DFT results

1. RbBiTi2O6 in Amm2: LDA, of the electrons alone refractive index n 2.393, birefringence 0.120
2. Cs$_2$RbBiF$_6$ in Fm$\bar{3}$m, cubic: r2SCAN, of the electrons alone, at long wavelengths refractive index n 1.500, birefringence 0.000
3. NaAlSiS$_4$ in I$\bar{4}$, tetragonal: r2SCAN, of the electrons alone, at long wavelengths refractive index n 1.987, birefringence 0.014
4. NbSbO$_4$ in Cc, monoclinic: r2SCAN, of the electrons alone, at long wavelengths refractive index n 2.366, birefringence 0.069 [observed: NbSbO4 (stibiocolumbite, Pna21): refractive index 2.419 (at 589 nm, middle principal value, natural mineral, may contain Ta)]
5. rubidium lanthanum tantalate in P4/mmm, tetragonal: r2SCAN, of the electrons alone, at long wavelengths refractive index n 1.962, birefringence 0.141
6. β-KBiSe$_2$: r2SCAN, of the electrons alone refractive index n 2.855, birefringence 0.918
7. CuNa5OTe2 in P4mm: r2SCAN, of the electrons alone, at long wavelengths refractive index n 1.943, birefringence 0.111
8. RbHClF in Ima2: r2SCAN, of the electrons alone, at long wavelengths refractive index n 1.465, birefringence 0.044
9. Cs$_2$PoSeS in Cc, monoclinic: r2SCAN, of the electrons alone, at long wavelengths refractive index n 2.525, birefringence 1.103
10. BaGeSe$_3$ in Cmc2$_1$, orthorhombic: r2SCAN, of the electrons alone refractive index n 2.579, birefringence 0.401
11. ScTaS4 in I-4: r2SCAN, of the electrons alone, at long wavelengths refractive index n 2.188, birefringence 0.118
12. PbAs$_2$O$_6$ in P$\bar{3}$1m, trigonal: r2SCAN, of the electrons alone, at long wavelengths refractive index n 2.030, birefringence 0.001 [observed: refractive index 2.2 (at 589 nm)]
13. Bi$_2$ZnPdO$_6$ in C2/c, monoclinic: r2SCAN, of the electrons alone, at long wavelengths refractive index n 2.911, birefringence 0.200
14. sodium tin trifluoride in P6$_3$mc, hexagonal: r2SCAN, of the electrons alone, at long wavelengths refractive index n 1.544, birefringence 0.028
15. Ca$_8$Si$_{19}$O$_{40}$F$_{12}$ in P1, triclinic: r2SCAN, of the electrons alone, at long wavelengths refractive index n 1.518, birefringence 0.005
16. SrAlHO$_2$ in Ima2, orthorhombic: r2SCAN, of the electrons alone, at long wavelengths refractive index n 1.954, birefringence 0.096
17. CsI2Br in Pnma: r2SCAN, of the electrons alone, at long wavelengths refractive index n 2.024, birefringence 0.579
18. Na$_4$Zr$_2$Si$_3$O$_{12}$ in R$\bar{3}$c, rhombohedral: r2SCAN, of the electrons alone, at long wavelengths refractive index n 1.711, birefringence 0.032 [observed: refractive index 1.715 (hexagonal, at 589 nm, in the basal plane)]
19. ditantalum pentoxide in I4$_1$/amd, tetragonal: r2SCAN, of the electrons alone, at long wavelengths refractive index n 2.208, birefringence 0.153 [observed: Ta2O5 (phase not stated): refractive index 2.24 (single crystal, at 514.5 nm)]
20. lanthanum polyphosphate in C2/c, monoclinic: r2SCAN, of the electrons alone, at long wavelengths refractive index n 1.629, birefringence 0.054 [observed: LaP3O9 (amorphous): refractive index 1.6 (at 546.1 nm)]
21. monoclinic zinc tungsten oxide: r2SCAN, of the electrons alone, at long wavelengths refractive index n 2.215, birefringence 0.160 [observed: refractive index 2.19 (single crystal, at 633 nm)]
22. CuSc$_3$SiS$_7$ in P6$_3$, hexagonal: r2SCAN, of the electrons alone, at long wavelengths refractive index n 2.926, birefringence 0.070
23. Ca$_5$In$_2$Sb$_6$ in Pbam, orthorhombic: r2SCAN, of the electrons alone, at long wavelengths refractive index n 3.566, birefringence 0.345
24. CaMgTi$_2$N$_4$ in R$\bar{3}$m, rhombohedral: r2SCAN, of the electrons alone, at long wavelengths refractive index n 3.242, birefringence 0.656